According to r2SCAN, Ta3Ir4Ga (P2/m) has a volume of 15 Å³ per atom. At the r2SCAN, against HSE06's band edges level, Sr on Y's site in YAuO2 (R-3m) shows a dopant acceptor level above the valence-band top of 0.42 eV and a defect's deepest level, from the nearer band edge of 0.42 eV. At the r2SCAN level, H_i in TiRhAs (Pnma, #62) (remark: in a cell of 24 atoms) shows a binding energy of one added H atom of -0.64 eV and a volume that one added H atom takes up of 2.4 Å³. At the r2SCAN level, CsLiB2C14 (Pmmm, #47) shows a volume of 12 Å³ per atom. At the r2SCAN level, GaSi3C3N(0 3 1) surface (Pmm2, #25) (remark: may be polar) shows a surface energy of 3.3 J/m². At the r2SCAN level, LiTiW3Si8N16 (P63/mmc) shows a flatness of the equilibrium shape of 9.27 and a sphericity of the equilibrium shape of 0.46. According to BEEF-vdW, on RPBE's structures, the (001) surface of Sc2Ga2Al5 (P4/mmm) has an adsorption energy of Cl by BEEF-vdW of -0.95 eV. According to r2SCAN, NaCu3Ti4O12 (Im-3, #204) has a shear modulus of 111 GPa and a Young's modulus of 285 GPa. At the r2SCAN level, TiMnNi4Cu3Al5(11-20) surface (R3m, #160) (remark: on (11−20), N next to Ti, H to Ni and Ti) shows a barrier to splitting adsorbed NH3 in r2SCAN of 0.90 eV and a transition-state energy for splitting NH3 in r2SCAN of -0.51 eV. At the r2SCAN level, ScMoGa5Ge (Cmmm, #65) shows a shear modulus of 69 GPa and a Young's modulus of 173 GPa. At the HSE06 level, Cu3Ga3Al2(NH3)2Se9 (C2, #5) shows a calculated band gap of 1.1 eV. At the the study of a defect (r2SCAN+rVV10, against HSE06's band edges) level, Te_I in Rb2AsI5 (I4mm, #107) shows a peak energy of the acceptor's emission of 0.92 eV and a defect's formation energy in mid-gap, under the growth that favours it of 0.76 eV.